{"formula": "Ag4HgGe2S7", "sg": "Cc", "case": "Pt substituting for Ag (site 4 of 4), 1 in 8", "xc": "DFT-PBEsol", "remark": "doubtful", "net spin moment of the cell [μB]": 0.332, "largest spin moment on one atom [μB]": 0.114}
{"formula": "orthorhombic magnesium vanadium oxide (Mg₃V₂O₈)", "sg": "Cmce", "case": "Cr_{Mg} (site 1 of 2), 1/6 substitution", "xc": "r2SCAN+rVV10", "net spin moment of the cell [μB]": 4}
{"formula": "InNiF6", "sg": "R-3", "case": "Cd substituting for In, 1 in 4", "xc": "r2SCAN+rVV10", "remark": "doubtful: the moment doesn't fit the electron count, so bands are partly filled on this k-mesh", "net spin moment of the cell [μB]": 4.518, "largest spin moment on one atom [μB]": 2.142}
{"formula": "hexagonal Ca₃AsP₂", "sg": "P6̄2m", "case": "Ga_{As}, 1/6 substitution", "xc": "DFT (r2SCAN)", "net spin moment of the cell [μB]": 2, "largest spin moment on one atom [μB]": 0.307}
{"formula": "HgZn2SeTe2", "sg": "P3m1", "case": "Au substituting for Zn (site 2 of 4), 1 in 12", "xc": "optPBE-vdW", "remark": "doubtful", "net spin moment of the cell [μB]": 0.329, "largest spin moment on one atom [μB]": 0.024}
{"formula": "bandylite (H₄CuBO₄Cl)", "case": "neutral Cl_{Cu}, 44-atom host supercell", "xc": "r2SCAN+D3(BJ)", "remark": "doubtful", "net spin moment of the cell [μB]": 2}
{"formula": "monoclinic Zn₃Mg₂Se₃Te₂", "sg": "Cm", "case": "neutral v_{Zn} (site 3 of 3), 30-atom host supercell", "xc": "DD-RSH-CAM", "remark": "doubtful", "net spin moment of the cell [μB]": 0.000}
{"formula": "trigonal magnesium aluminum selenide (Mg₂Al₂Se₅)", "sg": "P3̄m1", "case": "Sn_{Al}, 1/8 substitution", "xc": "rev-vdW-DF2", "remark": "doubtful: the moment doesn't fit the electron count, so bands are partly filled on this k-mesh", "net spin moment of the cell [μB]": 0.556, "largest spin moment on one atom [μB]": 0.112}